crystal & space group & case & functional & atomic volume [Å³/atom] \\
\hline
Pb3Ge7C2 & Cm & - & PET-OMAD-S (machine-learned potential) & 22.4 \\
nickel tin arsenide (NiSnAs2) & #160 & uniaxial strain ε = -2% along [11-20] & DFT (PBE) & 23.4 \\
W4Se7S & Cm & - & GFN1-xTB (tight binding) & 18.6 \\
intermetallic Mn4Ni3Pd & #229 & - & DFT (LDA) & 11.7 \\